Simulation summary

Task: estimate the HISS result for Tl5AlAu6Ba2 in Pm, #6.
Answer: calculated energy band gap 0.0 eV